Calculations on trigonal Ba$_2$OsO$_6$ in P$\bar{3}$m1, trigonal with HSE06 yield a calculated band gap of 2.29 eV.